DFT results

M-type lutetium orthotantalate, (001) plane strained biaxially by -2.4%, remaining dimensions unchanged
functional: HSE06+BSE
remark: doubtful
exciton binding energy (lowest direct state): 0.651 eV
energy of the first bright exciton: 5.318 eV
n(589 nm) with excitonic effects: 2.208

tetragonal Mg₃ZnO₄ (space group P4/nmm, no. 129), -2.25% (001) biaxial strain
functional: HSE06
theoretical electronic band gap: 4.46 eV

monoclinic Ag₂In₂Zr₂TeSe₅ (space group Pm, no. 6)
functional: AM05
hole effective mass (harmonic mean over directions): 0.426 m_e

orthorhombic HfZn₂Ga (space group F222, no. 22)
functional: r2SCAN
DOS near E_F (about ±0.4 eV): 0.615 states/eV per atom
highest zone-center phonon frequency of the computed cell: 196.1 cm^-1

rhombohedral potassium hexafluoroiridate(V) (KIrF₆) (space group R-3m, no. 166)
functional: LAK
largest local spin magnetic moment μ_spin: 1.399 Bohr magnetons

rhombohedral B₆Si (space group R-3m, no. 166)
functional: HSE06
remark: without LO-TO splitting
ω_max(Γ): 1015 cm^-1

cubic VFeCoGa (space group F-43m, no. 216), -0.8% (001) biaxial strain
functional: PBEsol+SOC
theoretical electronic band gap: 0.00 eV

Ti2ZrVGe2 (space group P-4m2), -0.5% biaxial strain in the (001) plane
functional: LDA
DOS near E_F (about ±0.2 eV): 0.843 states/eV per atom